Computed values

With HSE06 (relaxed in HSE06), we obtain for N_O in a-InGaZnO4 (cooling rate 270 K/ps) (O site with bonds of 1.84 Å to Ga, 1.98 and 2.15 Å to Zn and 2.20 Å to In before substitution) (remark: a learned potential made the glass; not checked against measurements, and a related check on crystals missed; the RPA puts such levels lower in energy; one site in one model) a (1+/1-) level's depth below the conduction band minimum of 1.19 eV.